compound, symmetry, method, lowest optical phonon at the zone centre (negative if imaginary) [cm⁻¹]
tetragonal Zr2Au, I4/mmm, PBE, 87.13